DFT results

Formula	System	Method	Remark	log₁₀ of the equilibrium fractional surface coverage of the undissociated molecule at 250 °C, reactions excluded
amorphous Al2O3 with 7.2 OH per nm²	benzoic acid adsorbed, 1.11 nm² cell, gas at 10 Pa	transition-state theory on optB88-vdW//r2SCAN+rVV10	not checked against measurements; includes a surface proton's move; one patch of a glass that a learned potential made; the slab has a lower form	-0.1